Compound  Space group  System  Theory  Remark  Result
Ti$_2$CN  No. 141  Ir$_\text{Ti}$ defect, ordered phase of the alloy  RPBE on r²SCAN geometries  not checked against measurements  solution energy of Ir relative to bulk Ir and bulk Ti 4.97 eV
interstitial Mn in amorphous Al$_2$O$_3$  -  charge +1, Fermi level at the gap centre, ⟨lowest-energy site⟩ averaged over the simulation cells  DD-PBE0 on r²SCAN geometries  not checked against measurements; a learned potential made the glass; charge or spin leaves the guest in some cells; an electronic state is unsure  formation energy with μ_Mn set to the energy of an isolated Mn atom -1.75 eV
Nb4N3  I4/mmm  interstitial Cl, most stable site, Cl next to 6 Nb and 12 N, Cl taken from Cl2 gas  PBEsol on rescaled r²SCAN geometries  not checked against measurements  dissolution energy neglecting zero-point vibrations 2.51 eV; solution energy including r2SCAN zero-point energy 2.55 eV
Ru$_2$Al$_3$  No. 139  Sc$_\text{Al}$ defect, lowest of the nonequivalent sites, elemental-reference or zero-vacancy-energy bounds for the rich limits, equilibrium with other compounds disregarded  optB86b-vdW on r²SCAN geometries  not checked against measurements  dissolution energy of Sc from bulk Sc (Ru-rich) -1.18 eV; dissolution energy of Sc from bulk Sc (Al-rich) -0.07 eV
Nb$_2$O$_5$ glass  -  one H2O molecule, deepest energy well in a single cell, centered 2.54 Å from the closest atom of the undisturbed matrix, with a closest contact of 1.55 Å between H and O  r²SCAN on r²SCAN+rVV10 geometries  not checked against measurements; a learned potential made the glass; for the intact gas, which may also react with the glass  E(host + dissolved gas) − E(host) − E(free gas) -1.30 eV
niobium nitride  No. 187  bound O–vacancy pair, with the vacancy on the Nb site,, O coordinated by 2 Nb and 4 N, vacancy formation energy included, O from H$_2$O releasing H$_2$, removed Nb referenced to elemental Nb  PBEsol on rescaled r²SCAN geometries  not checked against measurements  dissolution energy neglecting zero-point vibrations 5.65 eV; solution energy including r2SCAN zero-point energy 5.45 eV
Ta$_4$N$_5$  No. 87  bound B–vacancy pair, with the vacancy on the Ta site,, relative to the defect-free crystal, B adjacent to 3 N, B$_2$H$_6$ as B source and H$_2$ as by-product, pure Ta as reservoir for the removed Ta  PBEsol on rescaled r²SCAN geometries  not checked against measurements  dissolution energy neglecting zero-point vibrations 3.37 eV; solution energy including r2SCAN zero-point energy 3.08 eV
OsAl  No. 221  Ti$_\text{Al}$ defect  r2SCAN  not checked against measurements  solution energy of Ti relative to bulk Ti and bulk Al -0.99 eV
TiSi$_2$O$_6$ glass  -  one Ar atom, deepest energy well in a single cell, centered 2.72 Å from the closest atom of the undisturbed matrix, with a closest contact of 2.95 Å between Ar and O  PBE0-D3(BJ) on r²SCAN+rVV10 geometries  not checked against measurements; a learned potential made the glass; bonds of the glass change; counted from a lower form of the glass  E(host + dissolved gas) − E(host) − E(free gas) 0.04 eV
tantalum  No. 136  Zn$_\text{i}$ defect  r2SCAN  not checked against measurements  heat of solution of Zn from bulk zinc 2.79 eV
an extra Ga atom in amorphous Ru50Zr50  -  relaxed from the largest voids, mean over sites  PBEsol on r²SCAN geometries  not checked against measurements; a learned potential made the glass  heat of solution relative to bulk Ga -0.68 eV; solution energy at the saddle point of the lowest-barrier hop, relative to bulk Ga 0.46 eV
NiSi2  Fm-3m  Bi on Si's site, rich limits set by the pure elements or spontaneous vacancies, ignoring other compounds  r2SCAN  not checked against measurements  dissolution energy of Bi from bulk Bi (Ni-rich) 3.07 eV; dissolution energy of Bi from bulk Bi (Si-rich) 3.23 eV